Computed values

When an O atom (neighbours Zn at 2.09 Å (which has 3 O), In at 2.10 Å (6 O), In at 2.25 Å (5 O), In at 2.33 Å (6 O); 2.57 Å from the defect) at an O vacancy (charge 0; the missing O was bonded to 1 In, 1 Ga and 2 Zn; nearest metals Zn at 1.5 Å, Ga at 2.0 Å, Zn at 2.3 Å, In at 2.9 Å and Ga at 3.3 Å) in InGaZnO4 in the amorphous phase (1 eV line broadening, absolute energy scale set by the measured peak of ZnO) is calculated with r2SCAN with a full core hole (remark: not checked against measurements; a learned potential made the glass), the oxygen K-edge photoabsorption cross section at peak 1 of 3 is 1.00 Mb, the maximum cross-section σ_max of O K-edge absorption peak 2 of 3 is 0.94 Mb and the O K-edge XANES peak cross-section (peak 3 of 3) is 0.59 Mb.